Simulation summary

Task: estimate the HSE06 result for the (11-20) NiAs-type chromium monotelluride surface (4.0 Å thin film) (remark: doubtful: this k-mesh is coarse for a metal).
Answer: work function 4.53 eV

Task: estimate the MS2 result for the (111) LiAu3 surface (space group Pm-3m, No. 221) (6.9 Å thin film).
Answer: work function 4.76 eV

Q: What does LDA give for the (110) bcc iron surface (space group Im-3m, No. 229) (13.8 Å thin film)?
A: The work function is 4.91 eV.
As measured, it has a work function of 5 eV (single crystal, (110) face, clean surface).

Q: What does BLYP give for a (001)-cut slab of TaC (tantalum carbide) (≈11 Å thick, Ta → Zr substitution at the outermost Ta sites)?
A: The work function is 2.72 eV.

Task: estimate the LDA result for a (110) film of HfZrZn (about 9 Å thick, with Mg for the outermost Zn).
Answer: work function 4.27 eV

Q: What does PBEsol give for the (010) Pt5NiSi3 surface (space group Amm2, No. 38) (5.6 Å thin film)?
A: The work function is 5.27 eV.

Task: estimate the PBE result for the (11-20) surface of ScInN2 (space group R-3m) (8.2 Å film).
Answer: work function 4.01 eV

Task: estimate the r2SCAN result for the (110) LaPt2Si2 surface (space group P4/nmm, No. 129) (6.4 Å thin film).
Answer: work function 3.89 eV